Task: estimate the r2SCAN+rVV10 result for the reaction AsCl3(g) → AsCl2* + Cl* (dissociative adsorption) at the two atoms of one dimer (bare Ge and bare Ge) on otherwise H-terminated Ge(001)-(2×1) (lateral cell area of 2.56 nm²).
Answer: d(As–Ge) at the TS (bond formed) 2.92 Å, d(Cl–Ge) at the TS (bond formed) 2.50 Å, transition-state interatomic distance of the As–Cl bond broken in the reaction 2.41 Å and lower bound on ν‡ (imaginary mode, absolute value) 74 cm^-1